HSE06, corrected for spin-orbit coupling predicts that Rb3Sb2Br9 (space group P-3m1) has a formation enthalpy of -1.22 eV atom⁻¹.
MACE-MPA-0 (a learned potential that was trained on PBE), at its own relaxed structure and not DFT's gives In2Te3 (space group Imm2) a formation enthalpy of -0.34 eV atom⁻¹. Experiment gives In2Te3 (F-43m) a formation enthalpy of -45.8 kcal/mol (298 K).
r2SCAN0 gives L10 NbIr a formation enthalpy of -0.72 eV atom⁻¹.
MS2 predicts that NaBaP3O9 (space group P212121) has a formation enthalpy of -2.50 eV atom⁻¹.
PBE0 gives BaSn5 (space group P6/mmm) a formation enthalpy of -0.26 eV atom⁻¹.
revPBE predicts that chalcopyrite AgAlS2 (space group I-42d) has a formation enthalpy of -0.73 eV atom⁻¹.
BEEF-vdW gives distorted rutile MoO2 a formation enthalpy of -1.89 eV atom⁻¹. In the lab, it shows a formation enthalpy of -588 kJ/mol (298 K).
r2SCAN predicts that cubic Laves phase LaPt2 has a formation enthalpy of -1.16 eV atom⁻¹.
r2SCAN+D3 predicts that CeN (space group Fm-3m) has a formation enthalpy of -1.73 eV atom⁻¹. Measurements on it find a formation enthalpy of -78.2 kcal/mol (298 K).
BEEF-vdW, with its ensemble's spread predicts that intermetallic ScCu2 (space group I4/mmm) has a formation enthalpy of -0.27 eV atom⁻¹.
PBE0 gives defect chalcopyrite ZnGa2Se4 a formation enthalpy of -0.79 eV atom⁻¹.
LAK predicts that K2PdSe10 (space group Pbam) has a formation enthalpy of -0.45 eV atom⁻¹.